* Se-for-N substitution at a dangling-bond N back-bonded to two Si, near the Si3N4/GaN interface on the polar faces, 5.4 Å into amorphous Si3N4 from interface 1 (Ga face, (0001), of GaN): r2SCAN (remark: one site in one model; shallow levels aren't counted; the defect moves or rebonds away from this site) thermodynamically stable charge state for EF at the GaN valence band maximum 2 e, q(EF = E_CBM), GaN 0.00 e